Calculated properties

At the PBEsol level, KVCl$_{6}$ [F$\bar{4}$3m] (-2% uniaxial strain along [111]) shows an energy relative to the unstrained cell of 0.494 meV/atom and a uniaxial stress, positive in tension of -0.245 GPa. At the MS-PBEl level, CsInBiH [P3m1] (+2% biaxial strain in the (0001) plane) shows an energy relative to the unstrained cell of 3.896 meV/atom and a mean in-plane stress, positive in tension of 0.959 GPa. According to r2SCAN, antiperovskite Ba$_{3}$SnO [Pm$\bar{3}$m] (+2.4% biaxial strain in the (110) plane) has an energy relative to the unstrained cell of 9.376 meV/atom and a mean in-plane stress, positive in tension of 1.899 GPa. At the MACE-MPA-0 (machine-learned potential) level, CaMn$_{2}$P$_{2}$ [I4/mmm] (-0.5% biaxial strain in the (001) plane) shows an energy relative to the unstrained cell of 0.522 meV/atom and a mean in-plane stress, positive in tension of -1.133 GPa. According to r2SCAN, LaTaN$_{2}$O [Fmmm] (+1% biaxial strain in the (100) plane) has an energy relative to the unstrained cell of 3.931 meV/atom and a mean in-plane stress, positive in tension of 4.983 GPa. According to EAM (force field), FePt6Ni [P4/mmm] (-2% biaxial strain in the (001) plane) has an energy relative to the unstrained cell of 9.178 meV/atom and a mean in-plane stress, positive in tension of -5.350 GPa. At the optB88-vdW level, L10 AuCu (-4.5% biaxial strain in the (100) plane) (remark: doubtful) shows an energy relative to the unstrained cell of 12.97 meV/atom. According to PBEsol, Na$_{2}$ThSb$_{2}$ [P$\bar{3}$m1] (+1.5% shear strain between [1-100] and [11-20]) has an energy relative to the unstrained cell of 0.494 meV/atom and a shear stress of 0.342 GPa. At the PET-OMat-S (machine-learned potential) level, AgHgSI [Pmma] (+0.8% biaxial strain in the (001) plane) shows an energy relative to the unstrained cell of 0.325 meV/atom and a mean in-plane stress, positive in tension of 0.216 GPa. At the CHGNet 0.3.0 (machine-learned potential) level, Ta$_{4}$RhFe$_{3}$ [P4/mmm] (+0.75% shear strain between [100] and [001]) shows an energy relative to the unstrained cell of 0.042 meV/atom and a shear stress of 0.180 GPa. At the LDA level, Mn$_{2}$Ga$_{2}$Si [P$\bar{3}$m1] (-3% biaxial strain in the (0001) plane) shows an energy relative to the unstrained cell of 31.79 meV/atom and a mean in-plane stress, positive in tension of -12.68 GPa. According to PET-OMAD-S (machine-learned potential), ordered Hf$_{0.125}$Zr$_{0.875}$ [Immm] (+2.4% biaxial strain in the (100) plane) has an energy relative to the unstrained cell of 13.01 meV/atom and a mean in-plane stress, positive in tension of 3.781 GPa. At the PET-MAD-S 1.6 (machine-learned potential) level, ordered In$_{0.5}$Al$_{0.5}$BP$_{2}$ [P3m1] (-4.5% biaxial strain in the (0001) plane, other dimensions held) shows an energy relative to the unstrained cell of 45.17 meV/atom and a mean in-plane stress, positive in tension of -10.17 GPa. According to SevenNet-0 (machine-learned potential), VWZn [P3m1] (+1% biaxial strain in the (11-20) plane) has an energy relative to the unstrained cell of 2.736 meV/atom and a mean in-plane stress, positive in tension of 2.945 GPa. At the PBEsol level, RuRhCo$_{6}$ [Pmm2] (-1% biaxial strain in the (001) plane) (remark: doubtful) shows an energy relative to the unstrained cell of 3.467 meV/atom. At the PET-MAD-S 1.6 (machine-learned potential) level, La$_{2}$IrIn$_{8}$ [P4/mmm] (-1% uniaxial strain along [110]) shows an energy relative to the unstrained cell of 0.721 meV/atom and a uniaxial stress, positive in tension of -0.909 GPa. According to PBEsol, La$_{2}$Mo$_{4}$O$_{15}$ [P2$_{1}$/c] (+0.5% biaxial strain in the (001) plane) has an energy relative to the unstrained cell of 0.198 meV/atom and a mean in-plane stress, positive in tension of 0.450 GPa. According to MACE-MPA-0 (machine-learned potential), Zr$_{4}$HfSiN$_{2}$ [P$\bar{6}$m2] (+2.4% biaxial strain in the (0001) plane) has an energy relative to the unstrained cell of 15.49 meV/atom and a mean in-plane stress, positive in tension of 6.147 GPa. According to EAM (force field), Pd$_{8}$Ni$_{3}$Pt [P1] (+1.6% uniaxial strain along [100]) has an energy relative to the unstrained cell of 1.326 meV/atom and a uniaxial stress, positive in tension of 1.874 GPa. At the r2SCAN level, WCo2Zn [P4/mmm] (-2.4% biaxial strain in the (001) plane) (remark: doubtful) shows an energy relative to the unstrained cell of 13.07 meV/atom. At the rSCAN level, hexagonal Li$_{3}$Sb (+3.6% biaxial strain in the (0001) plane) shows an energy relative to the unstrained cell of 12.41 meV/atom and a mean in-plane stress, positive in tension of 2.688 GPa. According to PBEsol, SC16 GaAs [Pa$\bar{3}$] (+1.6% biaxial strain in the (001) plane) has an energy relative to the unstrained cell of 4.319 meV/atom and a mean in-plane stress, positive in tension of 2.077 GPa. According to SevenNet-0 (machine-learned potential), ordered Zr$_{0.5}$Ti$_{1.5}$Ge [Fmm2] (+2.4% uniaxial strain along [100], other dimensions held) has an energy relative to the unstrained cell of 5.330 meV/atom and a uniaxial stress, positive in tension of 3.863 GPa. According to PET-OMAD-S (machine-learned potential), La$_{2}$Pd$_{3}$CuGa$_{4}$ [P$\bar{4}$m2] (-1.6% uniaxial strain along [100]) has an energy relative to the unstrained cell of 0.483 meV/atom and a uniaxial stress, positive in tension of -0.526 GPa. According to PBEsol, Mg7Zn [P-6m2] (-0.5% uniaxial strain along [1-100]) has an energy relative to the unstrained cell of 0.145 meV/atom and a uniaxial stress, positive in tension of -0.346 GPa. At the PBEsol level, ordered Cd$_{0.2}$Zn$_{0.8}$Se$_{0.6}$Te$_{0.4}$ [Cm] (+1.6% biaxial strain in the (001) plane, other dimensions held) shows an energy relative to the unstrained cell of 4.887 meV/atom and a mean in-plane stress, positive in tension of 1.853 GPa. According to PET-OMat-S (machine-learned potential), MgZnMo2N4 [P-3m1] (-3.6% uniaxial strain along [0001], other dimensions held) has an energy relative to the unstrained cell of 24.60 meV/atom and a uniaxial stress, positive in tension of -22.72 GPa. According to MACE-MPA-0 (machine-learned potential), wurtzstannite Cu$_{2}$HgGeS$_{4}$ (+2.25% biaxial strain in the (010) plane, other dimensions held) has an energy relative to the unstrained cell of 9.026 meV/atom and a mean in-plane stress, positive in tension of 2.991 GPa. At the SG4 level, Ni$_{2}$In$_{3}$ [P$\bar{3}$m1] (+2.4% uniaxial strain along [0001]) (remark: doubtful) shows an energy relative to the unstrained cell of 5.323 meV/atom. At the PET-OMat-S (machine-learned potential) level, Pb$_{3}$CdSSe$_{3}$ [P4mm] (+1% biaxial strain in the (001) plane) shows an energy relative to the unstrained cell of 2.012 meV/atom and a mean in-plane stress, positive in tension of 1.125 GPa. At the PBEsol level, Ba$_{3}$ZrTi$_{2}$O$_{9}$ [Pmm2] (+2% biaxial strain in the (010) plane) shows an energy relative to the unstrained cell of 7.821 meV/atom and a mean in-plane stress, positive in tension of 4.705 GPa. According to PBEsol, TiNiSi-type TiPtGe (-2.25% biaxial strain in the (001) plane) has an energy relative to the unstrained cell of 16.02 meV/atom and a mean in-plane stress, positive in tension of -7.324 GPa.